Calculated properties

| Compound | Functional | Remark | Δ_rE for separately adsorbed species [eV] |
|---|---|---|---|
| the reaction Ir(CH2CHCH2)(CO)3* + O* → Ir(CH2CHCH2)(CO)2* + CO2* on Ir(211) | r2SCAN+rVV10//rev-vdW-DF2 | this method puts whole depositions too far uphill | -1.10 |
| the reaction Ti(N(CH3)2)Cl* → Ti(N(CH3)2)* + Cl* on Si-terminated C49-TiSi2(021) (axes a < c < b) | RPBE//rev-vdW-DF2 | this method puts whole depositions too far uphill | -0.03 |